Simulation summary

Task: estimate the GGA-PBEsol result for Hf5Mo2 [I4/mmm].
Answer: volume per atom 19.6 Å³/atom

Q: What does SevenNet-0+D3(BJ) (machine-learned potential) give for AsOF [Pnma]?
A: The E_form is -1.59 eV atom⁻¹.

Q: What does PBEsol+DMFT give for cubic Mn3Ga [Fm-3m]?
A: The maximum long-time d-shell magnetic moment in the paramagnetic phase is 2.288 μB and the largest equal-time local magnetic moment of any d shell is 2.810 μB.

Task: estimate the r²SCAN+D3(BJ) result for CTe2 [P42/mnm].
Answer: calculated lowest direct band-gap energy E_dir 1.286 eV

Q: What does MACE-MPA-0 (machine-learned potential) give for In2BiSb [P21/m] (+1.5% biaxial strain in the (100) plane)?
A: The E_strain is 2.138 meV atom⁻¹ and the average in-plane stress (tensile positive) is 0.740 GPa.

Q: What does r²SCAN give for CsCl-type BaS?
A: The calculated band gap E_g is 1.93 eV.
As measured, BaS (NaCl structure, Fm-3m) has a band gap of 3.81 eV (2 K, indirect, X-Gamma).

Q: What does r²SCAN give for Cd5SnS5Te [P3m1]?
A: The E_form is -0.54 eV atom⁻¹.

Q: What does MACE-MPA-0 (machine-learned potential) give for CrSi [P212121]?
A: The E_form is -0.31 eV atom⁻¹.
Measurements on CrSi (P213) find a formation enthalpy of -15 kcal/mol (298 K).

Task: estimate the r²SCAN result for Ti3SiC [Pm-3m].
Answer: near-Fermi-level density of states (DOS, window half-width ≈ 0.2 eV) 0.925 states/eV per atom

Task: estimate the DFT-LDA result for InBi2 [P6/mmm].
Answer: near-Fermi-level density of states (DOS, window half-width ≈ 0.2 eV) 0.518 states/eV per atom

Q: What does CAM-B3LYP give for CdZrF6 [P-31c] (-0.5% biaxial strain in the (0001) plane)?
A: The calculated band gap E_g is 11.32 eV.

Q: What does PET-OMAD-S (machine-learned potential) give for Sn2STe3 [P-3m1] (remark: doubtful: it includes the strain energy of another functional's geometry)?
A: The E_form is -0.16 eV atom⁻¹.